Task: estimate the DFT (PBEsol) result for InGaN2 (P3m1) (-3% strain along the [11-20] axis, no transverse cell relaxation).
Answer: energy relative to the unstrained cell 10.04 meV/atom and uniaxial stress, positive in tension -7.978 GPa

Q: What does EAM (force field) give for TaW (Cmmm) (uniaxial [001] strain of -0.75%)?
A: The energy relative to the unstrained cell is 0.855 meV/atom and the uniaxial stress, positive in tension is -2.171 GPa.

Q: What does WC give for BaS2 (barium disulfide) (C2/c) ((001) plane strained biaxially by +1%)?
A: The energy relative to the unstrained cell is 0.993 meV/atom and the mean in-plane stress, positive in tension is 0.547 GPa.

Q: What does DFT (PBEsol) give for La3ScO6 (R3) (+1.6% biaxial strain in the (0001) plane)?
A: The energy relative to the unstrained cell is 6.099 meV/atom and the mean in-plane stress, positive in tension is 3.752 GPa.

Q: What does MACE-MPA-0 (machine-learned potential) give for Pt3PdSi2 (Amm2) ((010) plane strained biaxially by -2%)?
A: The energy relative to the unstrained cell is 6.108 meV/atom and the mean in-plane stress, positive in tension is -3.446 GPa.

Task: estimate the PET-OMat-S+D3(BJ) (machine-learned potential) result for Li2TaNbO6 (R3) (-2.4% uniaxial strain along [11-20]).
Answer: energy relative to the unstrained cell 3.610 meV/atom and uniaxial stress, positive in tension -4.488 GPa

Q: What does PET-OMAD-S (machine-learned potential) give for BaPbTiSnO6 (F-43m) (uniaxial [001] strain of +1.2%)?
A: The energy relative to the unstrained cell is 1.276 meV/atom and the uniaxial stress, positive in tension is 2.579 GPa.

Task: estimate the EAM (force field) result for Fe7Pt8Ni (Cmmm) ((001) plane strained biaxially by -3%).
Answer: energy relative to the unstrained cell 20.16 meV/atom and mean in-plane stress, positive in tension -8.253 GPa

Q: What does PET-OMAD-S (machine-learned potential) give for Ir5Sn7 (I4mm) (-4.5% biaxial (001) strain at constant perpendicular cell length)?
A: The energy relative to the unstrained cell is 107.9 meV/atom and the mean in-plane stress, positive in tension is -22.18 GPa.

Q: What does rigid-ion Morse (force field) give for Ba2SrTi3O9 (Cmmm) (+1% biaxial strain in the (001) plane)?
A: The energy relative to the unstrained cell is 1.669 meV/atom and the mean in-plane stress, positive in tension is 2.109 GPa.

Task: estimate the rSCAN result for 3C-silicon carbide (F-43m) ((111) plane strained biaxially by +2%).
Answer: energy relative to the unstrained cell 15.16 meV/atom and mean in-plane stress, positive in tension 11.41 GPa

Q: What does rigid-ion Morse (force field) give for SnSi2O6 (C2/c) (-1% biaxial strain in the (100) plane)?
A: The energy relative to the unstrained cell is 2.072 meV/atom and the mean in-plane stress, positive in tension is -2.730 GPa.

Q: What does CHGNet 0.3.0+D3(BJ) (machine-learned potential) give for antifluorite Li2S (Fm-3m) (+2% biaxial strain in the (001) plane)?
A: The energy relative to the unstrained cell is 2.281 meV/atom and the mean in-plane stress, positive in tension is 1.382 GPa.

Task: estimate the rigid-ion Morse (force field) result for Ba2ZrTiO6 (Pmm2) ((001) plane strained biaxially by -2%) (remark: doubtful).
Answer: energy relative to the unstrained cell 12.92 meV/atom and mean in-plane stress, positive in tension -7.812 GPa

Task: estimate the SevenNet-l3i5 (machine-learned potential) result for Na2TiWO6 (R3) (uniaxial [11-20] strain of -1.5%).
Answer: energy relative to the unstrained cell 1.447 meV/atom and uniaxial stress, positive in tension -2.672 GPa

Q: What does PET-OMat-S (machine-learned potential) give for RuSbAs (Pmn21) ((010) plane strained biaxially by +2%)?
A: The energy relative to the unstrained cell is 10.23 meV/atom and the mean in-plane stress, positive in tension is 4.125 GPa.

Q: What does DFT (PBEsol) give for Sn2Si7C (P1) ((001) plane strained biaxially by +2.4%) (remark: doubtful: it relaxed to a cell whose proportions differ from the given one's by over 8%)?
A: The energy relative to the unstrained cell is 11.59 meV/atom and the mean in-plane stress, positive in tension is 3.847 GPa.

Task: estimate the DFT (PBE) result for HfZr2TiO8 (Pm) ((010) plane strained biaxially by -0.5%).
Answer: energy relative to the unstrained cell 0.686 meV/atom and mean in-plane stress, positive in tension -1.644 GPa

Q: What does PET-OMat-S (machine-learned potential) give for HfZr3CN3 (R3m) (+1.5% strain along the [1-100] axis, no transverse cell relaxation)?
A: The energy relative to the unstrained cell is 3.426 meV/atom and the uniaxial stress, positive in tension is 5.961 GPa.

Task: estimate the SevenNet-0 (machine-learned potential) result for spinel ZnCr2Se4 (uniaxial [111] strain of -0.8%).
Answer: energy relative to the unstrained cell 0.293 meV/atom and uniaxial stress, positive in tension -0.547 GPa

Task: estimate the PET-MAD-S 1.6 (machine-learned potential) result for Tl2SnCl6 (Fm-3m) (+1.6% biaxial strain in the (110) plane, other dimensions held).
Answer: energy relative to the unstrained cell 1.778 meV/atom and mean in-plane stress, positive in tension 0.604 GPa

Q: What does PET-OMat-S (machine-learned potential) give for Fe2Co3Pt3 (P-4m2) (+4.5% [001]/[100] shear strain)?
A: The energy relative to the unstrained cell is 11.76 meV/atom and the shear stress is 6.529 GPa.

Task: estimate the GFN1-xTB (tight binding) result for SnGe (Imm2) (+0.5% biaxial strain in the (001) plane).
Answer: energy relative to the unstrained cell 0.372 meV/atom and mean in-plane stress, positive in tension 0.398 GPa

Q: What does r2SCAN+D3(BJ) give for Al2PAs (P3m1) ((0001) plane strained biaxially by +3.6%)?
A: The energy relative to the unstrained cell is 31.60 meV/atom and the mean in-plane stress, positive in tension is 6.207 GPa.

Task: estimate the DFT (PBE) result for Sn3Pb3Si2 (P3m1) (+2% strain along the [1-100] axis, no transverse cell relaxation).
Answer: energy relative to the unstrained cell 2.673 meV/atom and uniaxial stress, positive in tension 1.138 GPa

Q: What does GFN1-xTB (tight binding) give for WMoS2Se2 (P-6m2) (+1.5% biaxial strain in the (0001) plane) (remark: doubtful: it relaxed to a cell whose proportions differ from the given one's by over 8%)?
A: The energy relative to the unstrained cell is 4.818 meV/atom and the mean in-plane stress, positive in tension is 2.762 GPa.

Task: estimate the MEAM (force field) result for MnFe2Ni2 (I4mm) (+2% strain along the [001] axis, no transverse cell relaxation).
Answer: energy relative to the unstrained cell 3.065 meV/atom and uniaxial stress, positive in tension 4.176 GPa

Q: What does MACE-MPA-0 (machine-learned potential) give for In5N2P3 (Imm2) (uniaxial [100] strain of -1.5%)?
A: The energy relative to the unstrained cell is 1.290 meV/atom and the uniaxial stress, positive in tension is -1.275 GPa.

Task: estimate the PET-OMat-S (machine-learned potential) result for TiMoC (P3m1) (-2.4% biaxial strain in the (10-10) plane).
Answer: energy relative to the unstrained cell 17.88 meV/atom and mean in-plane stress, positive in tension -9.788 GPa

Q: What does MACE-MPA-0 (machine-learned potential) give for tetragonal hafnium dioxide (-3.6% biaxial (001) strain at constant perpendicular cell length)?
A: The energy relative to the unstrained cell is 59.07 meV/atom and the mean in-plane stress, positive in tension is -25.27 GPa.

Task: estimate the PET-OMat-S (machine-learned potential) result for β-antimony(III,V) oxide (C2/c) (uniaxial [001] strain of -0.8%).
Answer: energy relative to the unstrained cell 0.266 meV/atom and uniaxial stress, positive in tension -0.846 GPa

Q: What does r2SCAN meta-GGA give for an atomically thin sheet of PdSeO3 (palladium selenite) (biaxial strain ε∥ = +1.5%) (remark: doubtful: it includes the strain energy of another functional's geometry)?
A: The energy relative to the unstrained cell is -0.247 meV/atom.